- GeSi13 (C2): GGA-PBEsol lattice constant a 12.18 Å, lattice constant b 5.448 Å, lattice constant c 8.614 Å